Simulation summary

TiV$_5$Sb$_2$ (P$\bar{4}$m2, no. 115) / DFT-r2SCAN / formation energy from the elements -0.28 eV per atom
ScPd$_5$Al$_4$ (P4/mmm, no. 123) / r2SCAN+rVV10 / formation energy from the elements -0.90 eV per atom